single Pt atom on freestanding monolayer 1H-MoS2 with an O_S substitutional defect in the upper face by r2SCAN+rVV10 (remark: this method missed its lab check) => binding energy (at its deepest site, against the free atom, positive if bound) 3.12 eV, energy relative to the free atom (at the transition state for passing through) 1.79 eV, energy relative to bulk Pt (at its deepest site) 2.99 eV, energy relative to bulk Pt (at the transition state for passing through) 7.90 eV, energy relative to an adatom on the pristine sheet (at its deepest site) 0.00 eV, energy relative to an adatom on the pristine sheet (at the transition state for passing through) 4.91 eV
freestanding Hf0.5Zr0.5O2 membrane with (110) faces and 8 cation layers, derived from the monoclinic P21/c polymorph, Hf and Zr alternating plane by plane, 1 surface O swapped for 2 F apiece on each side of a cell of area 38 Å² by r2SCAN+rVV10 (remark: not checked against measurements) => mean bond length in cation layer 1 (counted from the face with the higher vacuum level) 2.077 Å, mean bond length in cation layer 2 (counted from the face with the higher vacuum level) 2.133 Å, mean bond length in cation layer 3 (counted from the face with the higher vacuum level) 2.127 Å, mean bond length in cation layer 4 (counted from the face with the higher vacuum level) 2.133 Å, mean bond length in cation layer 5 (counted from the face with the higher vacuum level) 2.134 Å, mean bond length in cation layer 6 (counted from the face with the higher vacuum level) 2.127 Å
In2 cluster on Ru(0001), lowest-energy structure lying parallel to the surface by r2SCAN+rVV10 (remark: the program warned about an electronic state) => shortest In-In distance within the cluster 3.12 Å, shortest distance to a surface Ru atom 2.77 Å, net Bader charge on the cluster 0.62 e, net Hirshfeld spin moment on the cluster 0.0 μB, adhesion energy against the free cluster frozen in this shape (positive if bound) 5.69 eV
rutile-phase TiO2 containing 2 Al in place of Ti and 2 Cl in place of O per 8 formula units, lowest-energy arrangement identified, zero stress, space group Cm (No. 8), axes of the ideal rutile cell with a ≤ b by PBEsol on r2SCAN+rVV10 geometries (remark: not checked against measurements) => mean Born effective charge of O along a -2.41 e, mean Born effective charge of O along b -2.41 e, mean Born effective charge of O along c -3.10 e, mean Born effective charge of Cl along a -1.28 e, mean Born effective charge of Cl along b -1.28 e, mean Born effective charge of Cl along c -1.21 e
dipolar dissociation (DD) channel e⁻ + TiClBr2 → Cl⁻ + [TiBr2]⁺ + e⁻ (gas phase) by r2SCAN-D4//ωB97X-D3(BJ) (remark: not checked against measurements) => thermochemical threshold energy at 0 K 8.88 eV
Σ3 (112)[1-10] symmetric tilt grain boundary in diamond-cubic Si by r2SCAN (remark: not checked against measurements; a lower structure may exist) => grain boundary energy 0.426 J/m², excess volume per area 0.39 Å
Cu (Fm-3m), Al_Cu–Ru_Cu defect pair, 108-site supercell, pair separation 3.55 Å, lattice-site separation 3.57 Å, 4 common host neighbors by r2SCAN => change in the relaxation volume on pairing 0.2 Å³, largest displacement of a host atom 0.04 Å, Bader charge of Al 1.76 e, shortest Al-Cu distance 2.53 Å, displacement of Al off the lattice site 0.02 Å, Bader charge of Ru -0.25 e
gaseous MgH(NHMe), name: hydrido(methylamido)magnesium by ωB97X-D3(BJ) => zero-point energy 1.588 eV, lowest harmonic wavenumber 145 cm-1, highest harmonic wavenumber 3589 cm-1
the reaction Ti(CH3)Cl2* + AlH3Cl* → TiH(CH3)Cl2* + AlH2Cl* on Al-terminated γ-TiAl(110) by harmonic transition-state theory on optB88-vdW//rev-vdW-DF2 (remark: the same calculation in rev-vdW-DF2 missed its lab check on barriers; a bond is so stretched that an adsorbate may be little more than its pieces; no saddle, as the path falls straight to the products) => log10 of the forward rate constant in s⁻¹ (200 °C, per site at unit coverages) 11.9, log10 of the forward rate constant in s⁻¹ (300 °C, per site at unit coverages) 12.0, log10 of the forward rate constant in s⁻¹ (400 °C, per site at unit coverages) 12.1, log10 of the backward rate constant in s⁻¹ (300 °C, per site at unit coverages) 10.2
a-SiO2 (4.1 OH/nm²), reaction [C4H7O2]* + HfCl4 → Cl* + [C4H7O2]HfCl3 at a full inhibitor layer of butanoic acid (bound by nPrCOOH + OH* → C4H7O2* + H2O; 3.4 per nm²), cell footprint 1.45 nm² by optB88-vdW//r2SCAN+rVV10 (remark: not checked against measurements; an unconfirmed saddle; one patch of a glass that a learned potential made; the slab has a lower form) => transition-state energy (relative to the separated reactants) -0.17 eV, activation barrier (from the adsorbed state) 1.50 eV
monoclinic HfO2, F–Mg complex (F_O–Mg_Hf), lowest-energy configuration for each charge state by HSE06 (remark: not checked against measurements) => lowest principal value of the elastic dipole (positive if it expands the crystal) (charge -1, Fermi level at the valence band top) -3.6 eV, middle principal value of the elastic dipole (positive if it expands the crystal) (charge -1, Fermi level at the valence band top) -0.6 eV, highest principal value of the elastic dipole (positive if it expands the crystal) (charge -1, Fermi level at the valence band top) 3.5 eV
gas-phase dissociative electron attachment e⁻ + BH(OtBu) → BH⁻ + OtBu by ωB97M-V//ωB97X-D3(BJ) (remark: not checked against measurements) => thermochemical threshold energy at 0 K 4.95 eV
gas-phase dissociation SiMe2(nPr) → SiMe(nPr) + CH3 by ωB97M-V//ωB97X-D3(BJ) (remark: not checked against measurements) => bond dissociation energy at 0 K 2.56 eV
interstitial O at the coincidence interface of NiAl(110) with O-terminated α-quartz SiO2(0001), minimum-energy interstitial site, 1 solute atom/1.74 nm², supercell matching 15:8 surface cells, rotation θ = 30°, ε(SiO2) = 2.9%, 0.8% by r2SCAN (remark: not checked against measurements; an idealized interface, with no sites tried inside the SiO2; the partner has distorted) => segregation energy from an interstitial site in bulk NiAl (negative if bound) -3.33 eV
the gas-phase dissociative ionization e⁻ + RuCpMe(CO)2 → RuCp(CO)2⁺ + CH3 + 2 e⁻ by B2GP-PLYP-D3(BJ)//ωB97X-D3(BJ) (remark: not checked against measurements) => thermochemical threshold energy at 0 K 9.31 eV
polar orthorhombic (Pca21) Hf0.5Zr0.5O2 with Si on 6.25% of the cation sites, coherent with the (001) plane of the polar phase at -2% biaxial strain, in its own most stable orientation, one SQS supercell (Hf15Zr15Si2O64) by HSE06 on r2SCAN+rVV10 geometries (remark: not checked against measurements) => calculated band gap (counting any defect levels) 5.67 eV
BaCu2Sb2 (P4/nmm), r2SCAN-relaxed structure by LAK + Boltzmann transport with a constant mean free path (remark: the same calculation in r2SCAN missed its lab check; so anisotropic that a polycrystal's value can lie far from the mean) => ordinary weak-field Hall coefficient at 295 K (negative if electron-like) (field along a) 7.47 ×10⁻¹⁰ m³/C, ordinary weak-field Hall coefficient at 295 K (negative if electron-like) (field along c) 2.17 ×10⁻¹⁰ m³/C, ordinary weak-field Hall coefficient at 295 K (negative if electron-like) (averaged over directions) 5.70 ×10⁻¹⁰ m³/C
gas-phase reaction CF3CHO → CF3 + HCO by a collision-limit estimate on ωB97M(2)//PBE0-D3(BJ) with Lindemann falloff (remark: not checked against measurements) => log10 of an upper bound on the rate constant in s⁻¹ (300 °C, in 100 Pa of N2) -13.8
AlN (wurtzite), Ca content 16.7% and Zr content 16.7% of cation sites, (0001) film, εxx = εyy = +1%, single SQS cell (Al32Ca8Zr8N48) by r2SCAN (remark: the same calculation in r2SCAN+rVV10 missed its lab check) => electromechanical coupling kt² 12.2 %
hydrogenated amorphous silicon nitride (SiN:H) with 20% H (modelled as Si44N62H26), one CH4 molecule, at one cell's lowest site, centred 2.09 Å from the nearest atom of the undisturbed glass, closest contact H to H 1.94 Å, at rest by r2SCAN+rVV10 (remark: the glass is a bond-switching model) => harmonic wavenumber of the guest with the glass held still (7th highest mode) 1350 cm-1, harmonic wavenumber of the guest with the glass held still (8th highest mode) 1330 cm-1, harmonic wavenumber of the guest with the glass held still (9th highest mode) 1310 cm-1, harmonic wavenumber of the guest with the glass held still (10th highest mode) 500 cm-1, harmonic wavenumber of the guest with the glass held still (11th highest mode) 460 cm-1, harmonic wavenumber of the guest with the glass held still (12th highest mode) 400 cm-1
cyclo[C(CH2CH3)(SiI2)CHCHCHCH] adsorbed on Ni-terminated δ-Ni2Si(100) (axes b < a < c) by rev-vdW-DF2 (remark: some starts fell apart, so it may be short-lived) => shortest bond from adsorbate Si to surface Ni 2.26 Å, shortest bond from adsorbate Si to surface Si 2.85 Å, shortest bond from adsorbate I to surface Ni 2.54 Å, shortest bond from adsorbate C to surface Ni 2.06 Å, longest C-C bond length within the adsorbate 1.57 Å, C-Si bond length within the adsorbate 1.94 Å
the reaction W(OH)* + H* → W* + H2O* on W(110) by rev-vdW-DF2 (remark: this method missed its lab check; the saddle is only one stage's, and another may be higher; DFT didn't follow the whole path) => activation barrier from the separately adsorbed reactants 1.92 eV
the reaction Ru(dmbd)* → Ru(CH3C(CH)C(CH2)CH3)* + H* on Ru/Si-terminated CsCl-type RuSi(110), dmbd: 2,3-dimethylbutadiene by optB88-vdW//rev-vdW-DF2 (remark: the same calculation in rev-vdW-DF2 missed its lab check) => activation barrier from the adsorbed reactant 1.21 eV
N-doped 3C-SiC (F-43m) with 3.7% of the C sites substituted (1.8×10²¹ cm⁻³), periodically repeated neutral dopants, lattice constants fixed at the undoped r2SCAN values, no SOC by TASK on r2SCAN geometries (remark: not checked against measurements) => Fermi level above the conduction band edge 0.745 eV